Calculated properties

| Compound | Symmetry | Functional | Atomic volume [A^3/atom] |
|---|---|---|---|
| MgFeF4 | Cmmm | PBEsol | 11.5 |